{"formula": "Mg2ZnN2", "sg": "#164", "xc": "HSE06", "theoretical bandgap energy [eV]": 1.90}
{"formula": "RuWTa2", "sg": "#123", "xc": "LDA", "theoretical bandgap energy [eV]": 0.00}